Calculated properties

Task: estimate the r2SCAN+rVV10 result for a neutral vacant S site (Va<sub>S</sub>) in orthorhombic Ag<sub>2</sub>ZnIn<sub>2</sub>S<sub>5</sub> in No. 20.
Answer: change in net spin moment caused by a single vacancy 0.00 Bohr magnetons

Q: What does DFT (r2SCAN) give for the (001) surface plane of orthorhombic Ti<sub>3</sub>Mo<sub>3</sub>B<sub>4</sub> in No. 38?
A: The surface energy σ is 3.37 J/m².

Q: What does r2SCAN+rVV10 give for tetragonal Ba<sub>5</sub>O<sub>4</sub> in No. 87?
A: The equilibrium crystal shape (ECS) elongation is 1, the particle flatness (Wulff model) is 1.07, the area fraction of the dominant facet family in the Wulff shape is 28 %, the mean surface energy of the equilibrium morphology is 0.442 J/m², the E<sub>f</sub> of a 5 nm nanoparticle is -2.369 eV per atom and the Wadell sphericity of the Wulff polyhedron is 0.93.

Task: estimate the DFT (r2SCAN) result for the (010) surface plane of orthorhombic Mn<sub>2</sub>Ir in No. 63.
Answer: surface energy σ 2.32 J/m²